First-principles data

ReO3-type molybdenum(VI) oxide in #221, ISPIN = 1; r2SCAN+rVV10; bulk modulus: 235 GPa
Mg2MnCrTe4 in #121; DFT-PBE; largest atomic moment: 4.13 μB; magnetisation: 0.00 T; size of the spin polarisation at Fermi level: 0.0 %; lead of parallel spins over the best other order: -17 meV per magnetic atom
K4Cr3F12 in P4/mmm; r2SCAN+U; largest atomic moment: 3.15 μB; magnetisation: 0.17 T; lead of parallel spins over the best other order: -7 meV per magnetic atom
RbBaAuO2 in #65; DFT-r2SCAN; volume: 21.6 Å³/atom